DFT results

CrN2 (chromium dinitride) (P63/mmc) / GGA-PBE / shear elastic modulus 234 GPa / Young's modulus E 564 GPa
GdBi2O4I (P4/mmm) / r²SCAN / shear elastic modulus 40 GPa / Young's modulus E 101 GPa
CsCl-type NdTl / r²SCAN / shear elastic modulus 19 GPa / Young's modulus E 51 GPa
Rh8IrAg3Zn12 (P4/mmm) / r²SCAN / shear elastic modulus 73 GPa / Young's modulus E 193 GPa
Ba2Cd2I (P-6m2) / r²SCAN / shear elastic modulus 9 GPa / Young's modulus E 24 GPa
Rb2S (rubidium sulfide) (P-62m) / r2SCAN+rVV10 / shear elastic modulus 10 GPa / Young's modulus E 25 GPa
Ho3W2B10 (C2/m) / GGA-PBE / shear elastic modulus 195 GPa / Young's modulus E 455 GPa
Y2Ni2In (Immm) / r²SCAN / shear elastic modulus 34 GPa / Young's modulus E 91 GPa
TeO2 (tellurium dioxide) (P-421m) / r2SCAN+rVV10 / shear elastic modulus 24.6 GPa / Young's modulus E 61.8 GPa; vs measured: TeO2 (amorphous): shear modulus 20.6 GPa (298 K, ultrasonic), Young's modulus 50.7 GPa (298 K, ultrasonic)
ZnCo2O4 (zinc cobaltite) (Fd-3m) / r²SCAN / shear elastic modulus 91.6 GPa / Young's modulus E 243 GPa
VMnCo2 (Fm-3m) / r²SCAN / shear elastic modulus 106 GPa / Young's modulus E 268 GPa
TaCo3B2 (P6/mmm) / GGA-PBE / shear elastic modulus 167 GPa / Young's modulus E 419 GPa
Cd3ZnSe4 (I-42m) / r2SCAN+rVV10 / shear elastic modulus 17 GPa / Young's modulus E 47 GPa
Ba2TaMoO6 (Fm-3m) / r²SCAN / shear elastic modulus 101 GPa / Young's modulus E 253 GPa
CdTi2SnO6 (R-3) / r²SCAN / shear elastic modulus 26 GPa / Young's modulus E 64 GPa
Ti3Al5Ge2 (I4/mmm) / r²SCAN / shear elastic modulus 70 GPa / Young's modulus E 174 GPa
VCo2Zn (Fm-3m) / r²SCAN / shear elastic modulus 107 GPa / Young's modulus E 270 GPa
TiFeB (P-62m) / GGA-PBE / shear elastic modulus 178 GPa / Young's modulus E 429 GPa
tetragonal zirconia / r²SCAN / shear elastic modulus 71 GPa / Young's modulus E 188 GPa; vs measured: Young's modulus 200 GPa (TZP ceramic); ZrO2 (phase not stated): shear modulus 95 GPa (ceramic, 298 K, dense, CaO-stabilised)
HfGa2 (I41/amd) / GGA-PBE / shear elastic modulus 63 GPa / Young's modulus E 157 GPa
NaYF4 (sodium yttrium fluoride) (I41/amd) / r²SCAN / shear elastic modulus 35 GPa / Young's modulus E 88 GPa
LaAgAu (Pnma) / r²SCAN / shear elastic modulus 22 GPa / Young's modulus E 60 GPa
Li6BeSiN4 (I-4) / r²SCAN / shear elastic modulus 88 GPa / Young's modulus E 213 GPa
ThSe2 (thorium diselenide) (P-62m) / r2SCAN+rVV10 / shear elastic modulus 38 GPa / Young's modulus E 100 GPa